{"formula": "am-SiO2 with a surface OH concentration of 4.1 per nm²", "case": "N atom (in C4H12NSi; bonded to H, C and Si; accepting an H bond from O) of the adsorbed product of the step O-H* + SiH2(NHtBu)2 → O-SiH2(NHtBu)* + tBuNH2, adsorption density 0.69 nm⁻²", "xc": "r2SCAN ΔSCF on r2SCAN+rVV10 geometries", "remark": "not checked against measurements; one small patch, and a learned potential made the glass; the surface is metastable, as it has a lower form; the product may have lower forms", "core-level N 1s binding-energy shift (relative to N bonded to H, C and Si in gaseous SiH2(NHtBu)2) [eV]": 0.73, "initial-state part of the N 1s shift (relative to N bonded to H, C and Si in gaseous SiH2(NHtBu)2) [eV]": 1.40, "final-state (screening) part of the N 1s shift (relative to N bonded to H, C and Si in gaseous SiH2(NHtBu)2) [eV]": -0.67}
{"formula": "beta-Si3N4", "sg": "P63/m, no. 176", "case": "silicon–oxygen defect pair (Si_N–O_i), charge -3, on the N site with 3 Si at 1.73 to 1.74 Å, atom: N with 3 Si at 1.67 to 1.88 Å, 2.8 Å from the defect", "xc": "PBEsol ΔSCF on r2SCAN geometries", "remark": "such values missed their lab check", "N 1s binding energy shift with respect to the corresponding site in the pristine bulk [eV]": -2.52, "N 1s core-level shift with respect to the site-averaged pristine bulk value [eV]": -2.42}
{"formula": "bare Ru(0001) slab", "case": "N atom (in C6H18N3Ti; bonded to 2 C and Ti) of the adsorbed product of the step Ti(NMe2)4 → Ti(NMe2)3* + NMe2*, adsorption density 0.99 nm⁻²", "xc": "r2SCAN ΔSCF on r2SCAN+rVV10 geometries", "remark": "not checked against measurements; the product may have lower forms; the hole is probably overscreened in this small cell", "N 1s core-electron binding energy shift (ΔCEBE) referenced to N attached to 2 C and one Ti in gaseous Ti(N(CH3)2)4 after addition of the work function of the surface without adsorbates [eV]": 0.03, "final-state (screening) part of the N 1s shift (relative to N bonded to 2 C and Ti in gaseous Ti(NMe2)4, after adding the adsorbate-free surface's work function) [eV]": -1.78}
{"formula": "AlN(0001) with 0.75 ML NH2 and 0.25 ML NH3 together capping every top Al atom", "case": "surface N atom (bonded to 3 H and Al; donating 3 H bonds to N; level with the surface's top heavy atom; one of 3 alike)", "xc": "HSE06 ΔSCF on r2SCAN+rVV10 geometries", "remark": "its lab check passed, but had no case like this; the slab has an unscreened polarization field; the slab's own field lowers the top's lines by roughly 0.55 eV against the substrate's", "EB(N 1s) − EB(substrate N 1s) [eV]": 2.67}
{"formula": "Si3N4 on the polar faces of Al0.25Ga0.75N", "case": "N atom (bonded to 3 Si at 1.69 to 1.83 Å; 2.6 Å from the defect's centre; 5.1 Å into the amorphous Si3N4 from the interface at the metal face (0001) of Al0.25Ga0.75N) at an N dangling bond (backed by two Si) (charge 0; spin moment 1 μB; 3.3 Å into the amorphous Si3N4 from the interface at the metal face (0001) of Al0.25Ga0.75N) in a stack", "xc": "HSE06 ΔSCF", "remark": "atoms' shifts narrowly missed their lab check; one small model of the interface; the mean of any spin-split line; includes this model's interface dipole", "ΔEB(N 1s) with respect to the mean EB inside the Al0.25Ga0.75N without the defect [eV]": 0.11}
{"formula": "bare Rh(111) slab", "case": "N atom (bonded to N, and to 2 Rh of the surface) of intact adsorbed N2O, adsorption density 1.01 nm⁻²", "xc": "r2SCAN ΔSCF on r2SCAN+rVV10 geometries", "remark": "not checked against measurements; at best metastable, as a reacted form is lower", "shift in the nitrogen 1s binding energy with respect to nitrogen bonded to nitrogen in gaseous N2O, once the adsorbate-free surface's work function is added [eV]": -5.98, "initial-state part of the N 1s XPS chemical shift relative to nitrogen bonded to one neighboring nitrogen in N2O vapor (work function of the surface before adsorption added) [eV]": -0.36, "N 1s binding-energy shift due to final-state effects (relative to N bonded to N in N2O gas, with the adsorbate-free surface's work function added) [eV]": -5.62}
{"formula": "hexagonal GaN", "case": "oxygen interstitial (O_i), charge -2, atom: N with 4 Ga at 1.88 to 2.02 Å, 2.5 Å from the defect", "xc": "PBEsol ΔSCF on r2SCAN geometries", "remark": "such values missed their lab check", "ΔEB(N 1s) relative to the perfect crystal [eV]": -1.44}
{"formula": "bare Ge(100) slab with p(2×2) dimer buckling", "case": "N atom (in C6H18HfN3; bonded to 2 C and Hf, and to Ge of the surface) of the adsorbed product of the step Hf(NMe2)4 → Hf(NMe2)3* + NMe2*, adsorption density 0.78 nm⁻²", "xc": "r2SCAN ΔSCF on r2SCAN+rVV10 geometries", "remark": "not checked against measurements; the product may have lower forms", "N 1s XPS peak shift in binding energy, with N bonded to 2 C and one Hf in vapor-phase Hf(NMe2)4 set to zero [eV]": 0.94, "initial-state (IS) shift of the N 1s core-electron binding energy from that of N attached to 2 C and Hf in gaseous Hf[N(CH₃)₂]₄ [eV]": 2.92, "N 1s binding-energy shift due to final-state effects, relative to nitrogen bonded to 2 C and Hf in gaseous tetrakis(dimethylamido)hafnium [eV]": -1.98}
{"formula": "Si3N4 on the polar planes of GaN", "case": "N atom (bonded to 2 Si at 1.74 to 1.76 Å and 1 Ga at 1.90 Å; 3.0 Å from the defect's centre; 1.1 Å into the amorphous Si3N4 from the interface at the Ga face (0001) of GaN) at an N vacancy (charge +1; 1.4 Å into the GaN from the interface at the Ga face (0001) of GaN) in a stack", "xc": "r2SCAN ΔSCF on HSE06 geometries", "remark": "atoms' shifts narrowly missed their lab check; one small model of the interface", "ΔBE (N 1s, same atom, with defect minus without) [eV]": 0.44}
{"formula": "clean (-111) face of ZrO2 in the monoclinic phase", "case": "N atom (in C2H6N; bonded to 2 C, and to 2 Zr of the surface) of the adsorbed product of the step SiMe3(NMe2) → SiMe3* + NMe2*, adsorption density 0.75 nm⁻²", "xc": "HSE06 ΔSCF on r2SCAN+rVV10 geometries", "remark": "not checked against measurements; the product may have lower forms", "N 1s core-level shift relative to N bonded to 2 C and one Si in gas-phase SiMe3(NMe2) [eV]": -1.00}
{"formula": "am-HfO2 with a surface OH concentration of 6.7 per nm²", "case": "N atom (bonded to H, N and C; donating an H bond to O) of intact adsorbed benzotriazole, adsorption density 0.84 nm⁻²", "xc": "PBEsol ΔSCF on r2SCAN+rVV10 geometries", "remark": "not checked against measurements; one small patch, and a learned potential made the glass", "core-level N 1s binding-energy shift (relative to N bonded to H, C and N in gaseous benzotriazole) [eV]": -1.24}
{"formula": "Mo(110), with half a layer of O in threefold hollows (2×1)", "case": "N atom (in NH2; bonded to 2 H, and to 2 Mo of the surface) of the adsorbed product of the step NH3 → NH2* + H* (NH3 dissociates at a bond to H), coverage 0.89 per nm²", "xc": "RPBE ΔSCF on r2SCAN+rVV10 geometries", "remark": "not checked against measurements; the product may have lower forms", "N 1s chemical shift from nitrogen bonded to 3 H in the free NH3 molecule, vacuum-referenced by adding the adsorbate-free surface's work function [eV]": -2.57}
{"formula": "am-InGaZnO4 with a surface OH concentration of 6.9 per nm²", "case": "N atom (in C8H25N4Zr; bonded to H, 2 C and Zr) of reacted Zr(NMe2)4 (turned into C8H25N4Zr (with H from the slab, on Ga and O)), adsorption density 0.86 nm⁻²", "xc": "HSE06 ΔSCF on r2SCAN+rVV10 geometries", "remark": "not checked against measurements; one small patch, and a learned potential made the glass; the surface is metastable, as it has a lower form; other products may be lower", "change in N 1s binding energy from that of N bonded to 2 C and Zr in tetrakis(dimethylamino)zirconium vapour [eV]": 2.07}
{"formula": "diamond cubic Si", "sg": "Fd-3m", "case": "N on Si's site next to Te on Si's site, charge +1, atom: N with 3 Si at 1.83 to 1.84 Å, part of the defect", "xc": "r2SCAN ΔSCF", "remark": "such values missed their lab check; one k-point can split like atoms by about 0.3 eV", "N 1s XPS chemical shift vs. N on the Si site (q = -1) [eV]": 0.73, "initial-state contribution to the N 1s core-level shift relative to substitutional N on the Si site in charge state -1 [eV]": 0.63, "final-state relaxation contribution to the N 1s BE shift (reference: N on the Si sublattice at charge -1) [eV]": 0.10}